GGA-PBEsol gives the (001) tetragonal Li4NH surface [I41/a, no. 88] (9.8 Å film) a CBM depth below vacuum of 1.43 eV. PW91 gives the (110) cubic InBi surface [F-43m, no. 216] (14.5 Å film) (remark: doubtful: it includes the strain energy of another functional's geometry) a specific surface energy of 0.29 J m⁻². GGA-PBEsol predicts that triclinic ZnCd3Se4O12 [P-1, no. 2] has a mean separation ⟨d⟩ between zinc and its 6 closest neighbors of 2.155 Å. DFT-LDA gives the (10-10) wurtzite MgTe surface (15.8 Å film) a specific surface energy of 0.39 J m⁻². r²SCAN predicts that pyrite-type SiAs2 [Pa-3] has a density of states N(E) averaged over approximately EF ± 0.4 eV of 0.151 states/eV per atom. HSE gives a film with its surfaces parallel to the (110) planes of GaP (about 8 Å thick, with As for the outermost P) a calculated energy gap of 1.64 eV. PBE+D3 predicts that the (11-20) rhombohedral ordered AlP0.5As0.5 surface [R3m, no. 160] (7.9 Å film) has a CBM depth below vacuum of 4.11 eV. PBE+D3(BJ) gives neutral Se on the W site (Se_W) in trigonal ordered W0.5Mo0.5Se2 [P-3m1, no. 164] (36-atom cell) an average outward movement of the atoms coordinating the defect site of 0.124 Å and a largest atomic shift in the host crystal of 0.177 Å. r²SCAN gives the (11-20) CuPt-ordered In0.5Ga0.5Sb surface (11.4 Å film) an ionization energy of 4.73 eV. optB86b-vdW gives an atomically thin sheet of rhombohedral Hf2TiSe6 [R-3, no. 148] (1 layer) a CBM depth below vacuum of 5.36 eV. GGA-PBEsol gives rhombohedral YLuSc2O6 [R3, no. 146] (remark: doubtful) a hole conductivity effective mass (directional harmonic mean) of 1.235 m_e. GGA-PBE predicts that the (11-20) rhombohedral ZnSnBi2 surface [R3m, no. 160] (9.4 Å film) has a mean NN distance of 2.817 Å, a vertical distance between the film's topmost and bottommost nuclei of 7.801 Å and a shortest interatomic distance of 2.733 Å. PBE+D3(BJ) gives trigonal Ta3Br8 [P-3m1, no. 164] an atomic volume of 25.3 A^3/atom. r2SCAN+D3(BJ)-ATM gives a Ga atom occupying a Hf lattice site (Ga_Hf) in rhombohedral Mg2GeHfO6 [R3, no. 146] (1 in 4) a M_tot per cell of 1 μB and a largest local magnetic moment (spin contribution) of 0.103 μB. GGA-PBE predicts that the (11-20) rhombohedral ordered ZnS0.5Se0.5 surface [R3m, no. 160] (7.8 Å film) has a calculated energy gap of 2.24 eV. GGA-PBEsol gives a P atom occupying a B lattice site (P_B) in AlB2-type VB2 (1 in 16) a density of states N(E) averaged over approximately EF ± 0.4 eV of 0.460 states/eV per atom.